* SnTi7Pb2O20 (#13): HSE06 computed band gap 3.44 eV